With TASK, we obtain for a Si dangling bond (backed by two Si and one O) with As in place of the Si near the interface of HfO2/SiO2 on Si(001) (depth 0.6 Å in the Si, upper (001) face against SiO2, interface 1) (remark: one site in one model; shallow levels aren't counted) a stable charge with the Fermi level at the VBM of Si of 0.00 e and a stable charge with the Fermi level at the CBM of Si of -2 e.

With HISS, we obtain for a silicon dangling bond with three oxygen neighbors close to the interface of nitrided SiO2 with Si(110) (within non-crystalline SiO2, 6.1 Å from interface no. 1) (remark: one site in one model; shallow levels aren't counted) a stable charge with the Fermi level at the VBM of Si of 1 e and a stable charge with the Fermi level at the CBM of Si of 0.00 e.

With hybrid DFT (HSE06), we obtain for a silicon vacancy (V_Si) in the vicinity of the Si(001)-Si4O5N2 interface (3.3 Å into the Si from interface 2, Si coordination 4) (remark: one site in one model; shallow levels aren't counted; includes a wider rearrangement of the stack; the carrier is trapped on other atoms nearby; probably a metastable form) a stable charge with the Fermi level at the VBM of Si of 1 e and a stable charge with the Fermi level at the CBM of Si of -2 e.

Calculations on nitrogen vacancy (V_N) in the vicinity of the Si3N4/Si(001) interface (interface 1, depth 3.2 Å into a-Si3N4, 3 silicon neighbors) with HISS (remark: one site in one model; shallow levels aren't counted; the defect moves or rebonds away from this site) yield a stable charge with the Fermi level at the VBM of Si of 1 e and a stable charge with the Fermi level at the CBM of Si of -1 e.